In2TeSe [R3m], elements: metals / r2SCAN / lowest energy change on exchanging the positions of two dissimilar atoms: 1.68 eV
CuNiO2 [C2/m] / r2SCAN / formation energy per atom: -0.95 eV/atom